{"formula": "SnSi3C2Ge2", "sg": "Cm", "case": "-0.5% biaxial strain in the (010) plane", "xc": "GFN1-xTB (tight binding)", "volume per atom [Å³ per atom]": 15.9}